formula & system & functional & remark & result \\
\hline
amorphous Ga-Zn oxide (Ga:Zn = 5:1) & Ga atom (neighbours O at 1.82, 1.82, 1.82 and 1.95 Å; nearest metal Ga at 3.00 Å; 2.41 Å from the defect) at interstitial H (charge +1; as a hydroxyl; nearest metals Ga at 2.4 Å, Ga at 2.4 Å, Ga at 2.4 Å, Ga at 2.5 Å and Ga at 2.9 Å) & LAK on r²SCAN geometries & such values missed their lab check; a learned potential made the glass & ⁷¹Ga quadrupole coupling constant (C_Q) 28.2 MHz; electric-field-gradient (EFG) asymmetry η 0.60 \\
gaseous PMe & name: methylphosphorus & binary-encounter-Bethe (BEB) theory on G0W0 levels//ωB97X-D3(BJ) & this method missed its lab check & maximum total electron ionization cross section σ$_{max}$ 7.24 Å² \\